{"compound": "LaMgInTe3", "space_group": "Cmcm", "method": "r2SCAN+rVV10", "remark": "has imaginary modes; without LO-TO splitting", "highest zone-center phonon frequency [cm⁻¹]": 278}
{"compound": "monoclinic K₃NbO(HF₂)F₅", "space_group": "#15", "method": "r2SCAN meta-GGA", "remark": "has imaginary modes; without LO-TO splitting", "highest zone-center phonon frequency [cm⁻¹]": 1563}